ClV⁺ in 3C-SiC with back Sn+Sn+Sn at (−2, −2, −2)% strain, 3.32% ¹³C and 0.5% ²⁹Si by VASP (PBE) and PyCCE => ¹³C Fermi contact term at C1 53.3 MHz, nuclear spin memories per defect 0.404, FID time T2* 1.58 µs